First-principles data

Compound & Symmetry & Case & Functional & Workfunction [eV] & experiment \\
\hline
EuGe2-type strontium digermanide & - & (11$\bar{2}$0) face, 10.5 Å film & PBE & 3.60 & - \\
dhcp aluminum & P6$_3$/mmc, No. 194 & (0001) face, 11.8 Å film & PBEsol & 4.12 & Al (Fm-3m): work function 4.25 eV (approximate value) \\